Simulation summary

- In2O3 in the amorphous phase, O atom (neighbours In at 2.04 Å (which has 4 O), In at 2.08 Å (6 O), In at 2.15 Å (5 O); 2.31 Å from the defect) at an O vacancy (charge 0; the missing O was bonded to 4 In; nearest metals In at 1.8 Å, In at 2.0 Å, In at 2.6 Å, In at 3.0 Å and In at 3.7 Å): HSE06 on r2SCAN geometries (remark: such values missed their lab check; a learned potential made the glass; it may ionize in a larger cell) ¹⁷O C_Q 3.92 MHz, asymmetry ηQ of the quadrupole coupling tensor 0.53